First-principles data

[HSE06] bromellite (beryllium oxide), interstitial tungsten atom (remark: this charge state isn't settled): distance between W and its nearest neighbor Be in the -2 charge state = 2.06 Å, distance between W and its nearest neighbor Be in the -4 charge state = 1.98 Å